Crystal  Symmetry  Theory  net magnetization [Bohr magnetons per atom]
BaOs₂O₆  P-31m  HSE06 hybrid DFT  0.00